DFT results

Zr2InN (space group R-3m); r²SCAN; theoretical density: 7.394 g/cm3; mean NN distance: 2.488 Å; cell length a: 3.282 Å; c-axis length: 22.48 Å; average nearest-neighbor distance at the 3-coordinate Zr site: 2.274 Å [experimental value: Zr2InN (hexagonal, P63/mmc): density = 7.53 g/cm³ (X-ray density)]
Cu₂SrO₃ (space group Cmmm); BLYP; enthalpy of formation: -1.50 eV/atom
Al₄ZnAs₄S (space group R3m); r²SCAN; atomic volume: 22.3 Å^3/atom
InGa3AlSb5 (space group R3m); HSE; calculated band gap: 0.47 eV